Si(100)(2×1)-H, one H atop each dimer atom, etch step (*Ge)2(*SiH)SiF + HF(g) → (*Ge)2SiF2 + *SiH2 (HF breaking the Si-Si dimer bond; Ge in place of two of the site's Si neighbours), 1.18 nm² cell by transition-state theory on ωB97M-V//r²SCAN+rVV10 (remark: r2SCAN+rVV10 missed its lab check on barriers) -> log10 of the rate of crossing the barrier in s⁻¹ (from the gas at 1 Torr, per free site, 25 °C) -17.5, log10 of the rate of crossing the barrier in s⁻¹ (from the gas at 1 Torr, per free site, 250 °C) -8.6, log10 of the rate of crossing the barrier in s⁻¹ (from the gas at 1 Torr, per free site, 600 °C) -3.8, log10 of the rate constant of crossing the barrier in s⁻¹ (from the adsorbed state, 25 °C) -13.5, log10 of the rate constant of crossing the barrier in s⁻¹ (from the adsorbed state, 250 °C) -2.4, log10 of the rate constant of crossing the barrier in s⁻¹ (from the adsorbed state, 600 °C) 3.5
α-cristobalite SiO2(101) at a single-silanol coverage of 4.9 groups/nm², etch step (*O)3SiF + HCOOH(g) → (*O)2SiF(OCHO) + *OH (HCOOH breaking the Si-O back bond), 1.63 nm² cell by transition-state theory on HSE06-D3(BJ)//r²SCAN+rVV10 (remark: r2SCAN+rVV10 missed its lab check on barriers) -> log10 of the rate of crossing the barrier in s⁻¹ (from the gas at 1 Torr, per free site, 25 °C) -12.8, log10 of the rate of crossing the barrier in s⁻¹ (from the gas at 1 Torr, per free site, 250 °C) -6.8, log10 of the rate of crossing the barrier in s⁻¹ (from the gas at 1 Torr, per free site, 600 °C) -3.4, log10 of the rate constant of crossing the barrier in s⁻¹ (from the adsorbed state, 25 °C) -12.2, log10 of the rate constant of crossing the barrier in s⁻¹ (from the adsorbed state, 250 °C) -1.6, log10 of the rate constant of crossing the barrier in s⁻¹ (from the adsorbed state, 600 °C) 4.0